- hydroxylated (101) surface of α-cristobalite SiO₂, 4.9 OH nm⁻², all single silanols, reaction O-TaCl4* + NH3 → O-TaCl3(NH2)* + HCl (co-reactant's ligand exchange; following O-H* + TaCl5 → O-TaCl4* + HCl; the grafted Ta is bonded to one O and one OH of the surface), 1.63 nm² cell: HSE06-D3(BJ)//r²SCAN+rVV10 (remark: r2SCAN+rVV10 missed its lab check on barriers) surface reaction barrier from the adsorbed reactant, E_act 1.57 eV, transition-state energy relative to the separated reactants 0.03 eV, Ea,rev (from adsorbed products) 0.02 eV, max(Ej − Ei) over all states i and later states j of the reaction path, including the desorbed state 1.93 eV
- O at an interstitial site in low-density amorphous InGaZnO₄, ρ = 5.53 g cm⁻³, at a site where it rests at charge 0 as a peroxide ion, with O bonded to Ga at 1.99 Å, Zn at 2.10 Å, Zn at 2.43 Å, and O bonded to Zn at 1.98 Å, Zn at 2.01 Å: HSE06 (remark: a learned potential made the glass; not checked against measurements, and a related check on crystals missed; one site in one model) transition level ε(2-/0) measured from the VBM 1.42 eV